* one layer of AlS, isostructural with monolayer GaSe, placed on one polar layer of α-In$_2$Se$_3$, 2×2 on √3×√3 cells, rotated by 30°, the polar layer strained to fit, the polar layer's dipole away from GaSe-type AlS, which lies on its sixfold side: rev-vdW-DF2 (remark: not checked against measurements; sensitive to the choice of valence shells) interlayer binding energy 13.40 meV/Å², interlayer spacing between the facing atomic planes 3.360 Å
* amorphous InGaZnO4 (cooled at 3 K/ps), 24 Zn atoms, defect-free, quenched sample 6: r2SCAN (remark: not checked against measurements; a learned potential made the glass) standard deviation over atoms of the initial-state Zn 1s shift 0.34 eV, lowest initial-state Zn 1s binding-energy shift (relative to their mean) -0.54 eV, highest initial-state Zn 1s binding-energy shift (relative to their mean) 0.79 eV
* monoclinic Ga$_2$O$_3$, complex of a zinc substitutional on gallium and a fluorine substitutional on oxygen (ZnGa–FO), charge +1, spin 1/2, on the Ga site with 4 O at a mean 1.84 Å and the O site with 3 Ga at a mean 1.91 Å, about C1 symmetry, nucleus: Ga with 4 O at 1.82 to 1.88 Å, 3.21 Å from the atom with the most spin: DD-PBE0 on HSE06 geometries (remark: the isotropic part lacks core polarization) isotropic ⁶⁹Ga hyperfine coupling a -29.2 MHz, axial ⁶⁹Ga hyperfine coupling b (A∥ = a + 2b) 0.59 MHz
* wurtzite GaN co-doped with Zn (8.33% of cation sites) and Si (8.33% of cation sites), (0001) film at 0% biaxial strain, one quasi-random Ga40Zn4Si4N48 cell, lowest unconstrained path found for polarization reversal in 48 formula units: r2SCAN+rVV10 volume per cation site (at the transition state) 22.78 Å³, c/a ratio (at the transition state) 1.664, calculated band gap (at the transition state) 1.98 eV
* bare Cu2O(111), reaction TiCl4 → TiCl3* + Cl* (dissociative adsorption), 1.24 nm² cell: transition-state theory on rev-vdW-DF2//r2SCAN+rVV10 (remark: r2SCAN+rVV10 missed its lab check on barriers; other bonds change too) log10 of the rate constant of crossing the barrier in s⁻¹ (from the adsorbed state, 100 °C) 8.2, log10 of the rate constant of crossing the barrier in s⁻¹ (from the adsorbed state, 200 °C) 9.3, log10 of the rate constant of crossing the barrier in s⁻¹ (from the adsorbed state, 300 °C) 10.0, log10 of the rate constant of crossing the barrier in s⁻¹ (from the adsorbed state, 400 °C) 10.5
* amorphous indium gallium zinc oxide with an atomic ratio of In:Ga:Zn = 1:1:4, metal with a share of the trapped electrons at an O vacancy (charge 0): LAK ΔSCF on r2SCAN geometries (remark: not checked against measurements; a learned potential made the glass; some sites may ionize in a larger cell) core-level In 3d binding-energy shift (relative to its element's mean in the defect-free film, mean over 8 sites where that is In) -0.41 eV, core-level In 3d binding-energy shift (relative to its element's mean in the defect-free film, lowest of 8 sites where that is In) -0.82 eV, core-level In 3d binding-energy shift (relative to its element's mean in the defect-free film, highest of 8 sites where that is In) 0.25 eV, scatter (1σ) of the core-level In 3d binding-energy shift (over 8 sites where that is In) 0.32 eV
* the gas-phase protolysis MoOF4 + CH3CH(CH3)OH → MoO(CH3CH(CH3)O)F3 + HF: r2SCAN-D4//ωB97X-D3(BJ) (remark: the same calculation in ωB97M-V missed its lab check on activation energies) activation enthalpy at 298 K (from separated reactants, singlet path) -9.9 kJ/mol
* reaction Rh(C2H4)2(acac)* + H* → Rh(C2H4)2* + Hacac* on Rh(111) precovered with 10.2 H per nm², 1.57 nm² cell, Hacac: acetylacetone (enol), acac: acetylacetonate: harmonic transition-state theory on RPBE//rev-vdW-DF2 (remark: only an estimate, as no saddle converged; may be too fast, as any rise to the separated fragments isn't counted) log10 of the forward rate constant in s⁻¹ (200 °C, per site at unit coverages) 6.9, log10 of the forward rate constant in s⁻¹ (300 °C, per site at unit coverages) 8.4, log10 of the forward rate constant in s⁻¹ (400 °C, per site at unit coverages) 9.5
* hydroxylated monoclinic HfO2(-111), with 2.3 terminal OH, 2.3 bridging OH and 2.3 H2O per nm², recoil ejection of Hf from the surface, kick along the outward normal to the Hf atom, which has 6 Hf-O bonds to the surface and lies 2.31 Å below the highest atom, 1.31 nm² cell at 0 K: r2SCAN molecular dynamics (remark: not checked against measurements) outward kinetic energy left to the HfO(OH)2 once it has escaped (estimated after a recoil of 22 eV) 1.42 eV, outward kinetic energy left to the HfO(OH)2 once it has escaped (estimated after a recoil of 34.91 eV) 13.71 eV
* missing Se atom near the interface between an h-BN overlayer and monolayer WSe$_2$, 1.6 Å into the monolayer WSe2 from interface 1: TASK (remark: one site in one model; shallow levels aren't counted; includes a wider rearrangement of the stack) stable charge with the Fermi level at the VBM of monolayer WSe2 0.00 e, stable charge with the Fermi level at the CBM of monolayer WSe2 -1 e
* splitting of chemisorbed AlFI into adsorbed AlI and a fluorine adatom on Al-terminated Ni$_2$Al$_3$(10$\bar{1}$1): harmonic transition-state theory on r2SCAN+rVV10//rev-vdW-DF2 (remark: the same calculation in rev-vdW-DF2 missed its lab check on barriers) log10 of the forward rate constant in s⁻¹ (200 °C) 9.7, log10 of the forward rate constant in s⁻¹ (300 °C) 10.1, log10 of the forward rate constant in s⁻¹ (400 °C) 10.4, log10 of the backward rate constant in s⁻¹ (300 °C, per site at unit coverages) 7.0
* MgO (Fm$\bar{3}$m), complex of a missing magnesium atom and a titanium substitutional on magnesium (VMg–TiMg), charge +2, spin 1, about C2v symmetry, nucleus: O with 5 Mg at 2.13 to 2.24 Å, with the most spin, mean of 2 alike: r2SCAN on HSE06 geometries (remark: HSE06, which gave the structure, may spread the hole too far) quadrupole coupling eQVzz/h of ¹⁷O -10.7 MHz, net spin on the atom (in its Voronoi cell) 0.603 electrons
* diffusion of the pair of substitutional Si and a vacancy on Ta sites along the Σ7 (21-30) twin boundary in WC-type TaN: r2SCAN (remark: not checked against measurements; not relaxed in its magnetic state) migration barrier in the easiest direction minus the bulk's -0.01 eV, migration barrier in the easiest direction minus the bulk's, plus the segregation energy -1.64 eV
* O loss from adsorbed HCHO to give CH$_2$* and O* on Ir(111) after preadsorption of 1.9 C5H5 per nm², 1.61 nm² cell: rev-vdW-DF2 (remark: this method missed its lab check on clean surfaces' barriers; the layer has a lower arrangement that the search missed) activation barrier from the adsorbed reactant 1.04 eV
* TiO2 (P42/mnm), cleavage on the (111) plane, rutile-type structure, a corrugated cut whose sides interlock by 0.24 Å, with O outermost on both sides: r2SCAN+rVV10 on r2SCAN geometries (remark: not checked against measurements; this cut was chosen for its relaxed work, and a flat one may break fewer bonds) peak traction (in rigid separation, estimated at r2SCAN's peak opening) 41.9 GPa
* (111)-oriented polar orthorhombic HfO$_2$ (space group Pca2_1) between short-circuited (0001)-oriented ruthenium electrodes, 6 cation planes thick, hcp Ru strained to fit the film, abrupt single-domain model, polarization counted from cubic fluorite, with 1/2 H added for each outermost cation at its top interface, polarized toward the top interface: PBEsol on r2SCAN+rVV10 geometries (remark: not checked against measurements) out-of-plane electric field in the film (negative if it opposes the polarization) 0.7 MV/cm
* θ-Al$_2$O$_3$ (C2/m), complex of hydrogen at an interstitial site and a hafnium substitutional on aluminum (H$_\text{i}$–Hf$_\text{Al}$), charge -1, spin 1/2, on the Al site with 6 O at a mean 1.93 Å, about Cs symmetry: r2SCAN on HSE06 geometries net spin on all the Al atoms 0.24 electrons, net spin on all the H atoms 0.10 electrons, net spin on all the Hf atoms 0.35 electrons, net spin on all the O atoms 0.30 electrons
* gaseous SbCl2I, name: dichloroiodoantimony: binary-encounter-Bethe (BEB) theory on G0W0 levels//ωB97X-D3(BJ) (remark: not checked against measurements) electron energy at the peak of the ionization cross section 59 eV
* amorphous In-Ga-O with In:Ga = 1:5, O atom (of a hydroxyl; neighbours Ga at 1.94 Å (which has 5 O), Ga at 2.02 Å (5 O); H at 0.974 Å; 0.97 Å from the defect) at interstitial H (charge +1; as a hydroxyl; nearest metals Ga at 2.4 Å, Ga at 2.5 Å, Ga at 2.9 Å, In at 3.0 Å and Ga at 3.1 Å): r2SCAN with a full core hole (remark: such values missed their lab check; a learned potential made the glass; includes a lasting rearrangement of the glass) shift of the onset of the O K-edge absorption (relative to the same atom without the defect) 1.92 eV, shift of the centroid of the O K-edge absorption (relative to the same atom without the defect) 1.04 eV
* gaseous CHI3, name: triiodomethane: binary-encounter-Bethe (BEB) theory on G0W0 levels//ωB97X-D3(BJ) (remark: not checked against measurements) electron energy at the peak of the ionization cross section 54 eV
* a-HfO$_2$-coated a-Al$_2$O$_3$, O atom (bonded to 3 Al at 1.76 to 1.83 Å; 2.5 Å from the defect's centre; 3.8 Å into the amorphous Al2O3 from the other interface) at an O vacancy (charge +2; 5.1 Å into the amorphous Al2O3 from the interface) in a stack: HSE06 ΔSCF (remark: atoms' shifts narrowly missed their lab check; one small model of the interface; includes a wider rearrangement of the stack) core-level O 1s binding-energy shift (relative to the same atom without the defect) 0.60 eV
* amorphous indium gallium zinc oxide with an atomic ratio of In:Ga:Zn = 3:1:1, O atom (neighbours Ga at 1.88 Å (which has 5 O), Zn at 1.95 Å (4 O), In at 2.11 Å (6 O); 2.21 Å from the defect) at an O vacancy (charge +2; the missing O was bonded to 1 In and 2 Ga; nearest metals Ga at 2.1 Å, Ga at 2.2 Å, In at 2.8 Å, In at 3.4 Å and In at 3.5 Å): LAK ΔSCF on r2SCAN geometries (remark: not checked against measurements; a learned potential made the glass; without the cell's charged background, about 0.2 eV higher per unit of positive charge) core-level O 1s binding-energy shift (relative to its element's mean in the defect-free film) -0.09 eV
* NbSi2 (P6222), O migration by the interstitial mechanism, at the highest saddle for diffusion within the (001) plane, O next to 2 Si and 2 Nb: r2SCAN shortest O-Si distance 1.69 Å, shortest O-Nb distance 2.07 Å, distance of O from the nearest ideal Si site 1.45 Å, length of O's hop 0.57 Å
* amorphous In-Zn-O with In:Zn = 1:2, O atom (bonded to 2 In and 2 Zn; 2.74 Å from the defect) at an O vacancy holding one H (charge -1; as H on metal; the missing O was bonded to 4 Zn; nearest metals Zn at 1.8 Å, Zn at 1.8 Å, Zn at 2.0 Å, Zn at 2.1 Å and Zn at 2.9 Å): r2SCAN (remark: such values missed their lab check; a learned potential made the glass; it may ionize in a larger cell; metals trap two of the electrons, and in HSE06 such forms are almost never as stable as charge +1) quadrupole coupling C_Q of ¹⁷O 1.11 MHz, field-gradient asymmetry η 0.84
* non-crystalline SiOₓ of composition x = 1.75 (Si$_{40}$O$_{70}$ cell), reaction Si-Si + HBr → Si-Br + H-Si of one molecule with one Si-Si bond, at one 2.37 Å bond picked for a low transition state, with the attacked Si bonded to 3 O and 1 Si, and the leaving Si to 3 O and 1 Si at angles of 107°, 110° and 112° to the bond: transition-state theory on r2SCAN+rVV10 (remark: not checked against measurements; the glass is a bond-switching model; other bonds change too; no tunnelling or back reaction) log10 of the prefactor in s⁻¹ (including the zero-point term, 900 °C) 12.6
* amorphous In-Ga oxide (In:Ga = 1:2), Ga atom (bonded to 4 O; 3.37 Å from the defect) at an O vacancy holding one H (charge -1; as H on metal; the missing O was bonded to 1 In and 3 Ga; nearest metals Ga at 1.7 Å, Ga at 1.9 Å, Ga at 2.2 Å, In at 2.5 Å and Ga at 3.4 Å): LAK on r2SCAN geometries (remark: such values missed their lab check; a learned potential made the glass; it may ionize in a larger cell; metals trap two of the electrons, and in HSE06 such forms are almost never as stable as charge +1) quadrupole coupling C_Q of ⁷¹Ga -16.1 MHz
* Si dangling bond backed by Si_2O, with added SH, in the interface region of HfO$_2$ on a Si(001) substrate, 0.6 Å into the Si from interface 2, the lower (001) face of Si against HfO2: r2SCAN (remark: one site in one model; shallow levels aren't counted; a lower structure may be missing; the passivant also bonds to other atoms) stable charge across the gap of Si 0.00 e
* TaP (I4$_1$md), freestanding 3.04 nm thick membrane with (112) surface orientation, made, 28 atomic layers, unlike faces with the top one Ta-terminated, 300 K, current along [1-10]: RPBE on rescaled r2SCAN geometries (remark: not checked against measurements; functionals differ widely on its moments) ballistic conductance per width 4.04 G₀/nm, ballistic conductance per cross-sectional area 0.102 ×10¹⁵ S/m², ratio to the bulk's ballistic conductance per area 1.91, ratio to the bulk's conductivity (at the same constant relaxation time) 0.669, share of the ballistic conductance in the majority spin channel 41 %
* S-decorated V_O near the interface between the (100) face of orthorhombic Hf$_{0.5}$Zr$_{0.5}$O$_2$ and amorphous SiO$_2$, 0.3 Å into the orthorhombic Hf0.5Zr0.5O2 from interface 1: HISS (remark: one site in one model; shallow levels aren't counted; the passivant doesn't stay bonded at the defect; the defect moves or rebonds away from this site; includes a wider rearrangement of the stack; a more oxidized form may be more stable; a charge that is stable in HSE06 wasn't tried in r2SCAN; its depth differs with its charge) stable charge with the Fermi level at the VBM of orthorhombic Hf0.5Zr0.5O2 6 e, stable charge with the Fermi level at the CBM of orthorhombic Hf0.5Zr0.5O2 -1 e
* protonolysis reaction Co(CH$_2$CHCH$_2$)(CO)$_3$(g) + H$_2$O$_2$(g) → Co(OOH)(CO)$_3$(g) + CH$_3$CHCH$_2$(g): r2SCAN-D4//ωB97X-D3(BJ) (remark: the same calculation in ωB97M-V missed its lab check on transition metals' reaction enthalpies) reaction enthalpy at 298 K 59.9 kJ/mol
* CH$_3$CHCHC adsorbed on the Al/Cu-terminated (001) surface of η2-CuAl, indexed with b < c < a: rev-vdW-DF2 shortest bond from adsorbate C to surface Al 1.91 Å, shortest bond from adsorbate C to surface Cu 2.07 Å, longest C-C bond length within the adsorbate 1.51 Å, C-H bond length within the adsorbate 1.10 Å
* amorphous indium gallium zinc oxide with an atomic ratio of In:Ga:Zn = 1:3:2, In atom (with a share of the trapped electrons; neighbours O at 2.15, 2.26, 2.30, 2.37 and 2.62 Å; nearest metal In at 2.90 Å; 2.84 Å from the defect) at interstitial H (charge -1; as a hydroxyl; nearest metals Zn at 2.6 Å, Zn at 2.7 Å, Ga at 2.7 Å, In at 2.8 Å and Ga at 2.9 Å): r2SCAN (remark: such values missed their lab check, which had only other elements; a learned potential made the glass; metals trap two of the electrons, and in HSE06 such forms are almost never as stable as charge +1) quadrupole coupling C_Q of ¹¹⁵In -308 MHz, field-gradient asymmetry η 0.71